Computed values

Cd4S3Se (space group Pm) | Stillinger-Weber (force field) | average volume per atom: 25.5 Å^3/atom
Co₄Ge₂Si₂Ta₃ (space group Immm), in the unit cell of Zr₃Co₄Ge₂Si₂ | DFT (r2SCAN) | K0: 152 GPa
Ba₂BiCu₂Sb (space group P4̄m2) | DFT (r2SCAN) | density ρ: 6.742 g/cm3 | mean NN distance: 3.068 Å | unit-cell parameter a: 5.034 Å | cell parameter along the c axis: 14.24 Å | ⟨dNN⟩ (Ba site, 4-fold coordination): 3.083 Å
F₂I₄K₂Pb (space group I4/mmm) | SCAN+rVV10 (remark: doubtful: it includes the strain energy of another functional's geometry) | E_f: -1.50 eV per atom
CoRuV₆ (space group Pm3̄), +1% uniaxial strain parallel to [001] | DFT (PBEsol) | N(E) within ~0.2 eV of EF: 0.883 states/eV per atom | strain-induced change in total energy: 1.308 meV per atom | σ_uniaxial (tensile > 0): 3.483 GPa
AgCr₂O₈Sc (space group I4̄m2), under 12 GPa | hybrid DFT (HSE06) | average volume per atom: 11.4 Å^3/atom
L12 Fe₃Ga, 120° spin configuration | DFT-LDA | calculated band gap: 0.00 eV
BiCs₂I₆In (space group R3), applied [11̄00]–[0001] shear of +1.5% | DFT (r2SCAN) (remark: doubtful: the cells may differ in a second way, such as a distortion that only some of them made, so their differences needn't come from the stated change) | effective mass of electrons: 0.11 mₑ
C₄H₁₂F₄O₂Se₂Sn₂ (space group P1̄), under 0.5 GPa | PET-OMat-S+D3(BJ) (machine-learned potential) (remark: without LO-TO splitting) | top zone-centre optical mode: 3109 cm^-1
Mg6SnO8 (space group Fm-3m) | vdW-DF-cx | Voigt-Reuss-Hill Poisson ratio ν_VRH: 0.195 | vL (polycrystal): 7.996 km s⁻¹ | transverse acoustic velocity vT in polycrystalline form: 4.920 km s⁻¹ | Debye temperature derived from elastic moduli: 731.8 K
Cd₂O₄S (space group P2/c) | rev-vdW-DF2 | average volume per atom: 16.6 Å^3/atom
C₅H₈S₃ (space group C2/c) | r²SCAN+D3(BJ) | effective mass of electrons: 2.57 mₑ